Within PBEsol ΔSCF on r2SCAN geometries, an O atom (bonded to 4 Hf at 2.12 to 2.40 Å; 2.2 Å from the defect's centre; 4.0 Å into the monoclinic HfO2(010) from the electrode's outer plane) at an O vacancy (1.9 Å into the monoclinic HfO2(010) from the electrode's outer plane) in a stack of (010)-oriented monoclinic HfO<sub>2</sub> between (110)-oriented molybdenum electrodes with an additional 5.6 oxygen atoms per square nanometre (remark: atoms' shifts narrowly missed their lab check; one small model of the interface; the shift's zero is unsure by a few tenths of an eV) is found to have a ΔBE(O 1s) vs. the defect-free m-HfO<sub>2</sub>(010) mean at 3–5.5 Å from the metal of 0.25 eV, an initial-state term of ΔE<sub>B</sub>(O 1s) relative to the mean E<sub>B</sub> at 3–5.5 Å from the metal in defect-free monoclinic HfO<sub>2</sub>(010) of 0.39 eV and a final-state binding-energy shift ΔE<sub>final</sub> of O 1s w.r.t. the site average in pristine m-HfO<sub>2</sub>(010) at a distance of 3 to 5.5 Å from the metal of -0.14 eV.